Computed values

r2SCAN meta-GGA run on missing zinc atom near the interface of amorphous HfO₂ grown on amorphous InGaZn₄O₇, distance from interface 1 into the amorphous InGaZn₄O₇: 2.2 Å (remark: one site in one model; a metastable level in HSE06; the glass itself may hold the carrier; the defect moves or rebonds away from this site; includes a wider rearrangement of the stack; the same calculation in HSE06 missed its lab check) finished: (+1/0) charge transition level above the VBM of amorphous InGaZn₄O₇ = 0.82 eV